Within BLYP+D3, KClF6 in R-3m (+1.6% biaxial strain in the (11-20) plane, other dimensions held) (remark: doubtful) is found to have an electron effective mass of 1.58 m₀.

Within DFT-PBEsol, PbZn5Te6 in P3m1, no. 156 is found to have an electron effective mass of 0.60 m₀.

Within DFT (r2SCAN), Y2ScGaN4 in Pmmm, no. 47 is found to have an electron effective mass of 0.23 m₀.

Within r2SCAN+D3(BJ), C6H6N2O2Te in P-1 (+2% biaxial strain in the (001) plane) is found to have an electron effective mass of 2.00 m₀.

C20H20S2 in P-1 (at 2 GPa) was studied in rMGGAC (remark: doubtful), where its electron effective mass equals 2.44 m₀.

Cs2SeS2 in Cmc21, no. 36 was studied in DFT (LDA), where its electron effective mass equals 0.61 m₀.

Within r2SCAN+D3(BJ), stibnite Sb2S3 in Pnma (+1.5% biaxial strain in the (100) plane) is found to have an electron effective mass of 0.42 m₀.

C4OS5 in Pc, no. 7 (at 4 GPa) was studied in HSE06+D3, where its electron effective mass equals 1.30 m₀.

InGaAl8As4P6 in Pm, no. 6 (under biaxial strain of +1.5% in the (001) plane) was studied in TASK (remark: doubtful), where its electron effective mass equals 0.34 m₀.

Within hybrid DFT (HSE06), Pb4MgSe3Te2 in R-3m, no. 166 is found to have an electron effective mass of 0.21 m₀.

Within r2SCAN+D4, C5H8NO3PS in P21/c, no. 14 (at 3 GPa) (remark: doubtful) is found to have an electron effective mass of 6.17 m₀.

α-cristobalite silica in P41212, no. 92 (applied [001]–[110] shear of +1.5%) was studied in hybrid DFT (HSE06), where its electron effective mass equals 0.55 m₀. In experiments on SiO2 (amorphous), the electron mass is 0.5 m_e (film, tunnelling effective mass, thermally grown thin oxide, Fowler-Nordheim tunnelling).

Sn3PtS7Te in R3m, no. 160 (uniaxial strain ∥ [0001]: +1%) was studied in SCAN, where its electron effective mass equals 0.58 m₀.

Within DFT-PBEsol, MnS in R-3m (on the lattice of MnSe) (remark: doubtful) is found to have an electron effective mass of 1.85 m₀.

CsHgTlCl6 in P312, no. 149 (uniaxial strain ∥ [11-20]: +1%) was studied in hybrid DFT (HSE06), where its electron effective mass equals 0.85 m₀.

Cs2AuAs in Cmcm, no. 63 was studied in SG4, where its electron effective mass equals 0.38 m₀.

Within DFT-PBEsol, Cd2BeS2Se in Imm2, no. 44 is found to have an electron effective mass of 0.16 m₀.

Sc2CuAlO5 in P3m1, no. 156 was studied in r2SCAN+rVV10, where its electron effective mass equals 0.65 m₀.

TiSn3S7Se in R3m, no. 160 ([0001] axis strained by +2%, remaining dimensions unchanged) was studied in DFT (r2SCAN), where its electron effective mass equals 0.58 m₀.

Within r2SCAN+D3(BJ)-ATM, C26H16O2 in P21/c, no. 14 (under biaxial strain of +1% in the (010) plane) (remark: doubtful: the cell isn't fully relaxed) is found to have an electron effective mass of 1.62 m₀.

Within BEEF-vdW, Cs2CuAuC4 in P4/mmm is found to have an electron effective mass of 0.47 m₀.

Within DFT (LDA), tetragonal silicon disulfide in I-42d, no. 122 (at 1.5 GPa) is found to have an electron effective mass of 0.48 m₀.

Within MGGAC, Rb3NbSe3Te in Cmc21 (Cm order with 40% unlike pairs) is found to have an electron effective mass of 1.20 m₀.

Within TPSS, KAsSn2O6 in Amm2, no. 38 (at 6 GPa) is found to have an electron effective mass of 0.41 m₀.

Within DFT-PBEsol, kyanite (Al2SiO5) (under biaxial strain of +2% in the (001) plane) (remark: doubtful: a label or description may not fit the structure that was computed) is found to have an electron effective mass of 0.40 m₀.

Within DFT-PBEsol, AgHgSI in Pmma, no. 51 (under biaxial strain of +2.4% in the (001) plane) (remark: doubtful: it relaxed to a cell whose proportions differ from the given one's by over 8%) is found to have an electron effective mass of 0.27 m₀.

Within DFT (r2SCAN), CsClF6 in R-3, no. 148 (remark: doubtful) is found to have an electron effective mass of 3.13 m₀.

GePtS3Se in Pm, no. 6 was studied in rev-vdW-DF2, where its electron effective mass equals 0.76 m₀.

Zn2Ga2S2Se3 in P-3m1 was studied in HSE06+D3(BJ), where its electron effective mass equals 0.33 m₀.

ZnLuAlTe4 in I-4, no. 82 was studied in DFT-PBEsol, where its electron effective mass equals 0.41 m₀.

LiHg2TlS4 in I-42m was studied in DFT-PBEsol, where its electron effective mass equals 0.09 m₀.

Within HSE06+D3, Hf3Br2Cl4 in P3m1, no. 156 (under biaxial strain of -1.5% in the (0001) plane) is found to have an electron effective mass of 0.54 m₀.